Simulation summary

Calculations on SrMnSeO6 (space group P312) with r2SCAN+U yield a calculated bandgap energy of 2.9 eV.

With r2SCAN+U, we obtain for monoclinic YbCuW2O8 (space group P2/c, No. 13) a crystallographic density Dx of 8.32 g/cc, an E_compound − E_competing phases of -9 meV atom⁻¹ and a DOS at the Fermi level of 0.52 per eV per atom.

With the Bethe-Salpeter equation (on r2SCAN's bands), we obtain for wolframite InTaO4 (gap: G0W0) a lowest singlet exciton binding energy from the Bethe–Salpeter equation of 0.732 eV, a splitting between the lowest singlet and the lowest bright exciton of 99 meV, an energy difference ΔE between the first non-dark singlet state and the lowest singlet state of 99 meV, a total oscillator strength per unit volume of the lowest-energy bright exciton of 0.20 per nm³, a first bright exciton's oscillator strength in its most strongly absorbed polarisation of 0.6 per nm³ and an exciton singlet–triplet splitting of 125.5 meV.

With HSE06 hybrid DFT, we obtain for monoclinic Ba2NdRuO6 (space group C2/m, No. 12) (remark: 4f levels left out) a calculated minimum direct energy gap of 2.45 eV and a calculated band gap including spin-orbit coupling of 2.32 eV.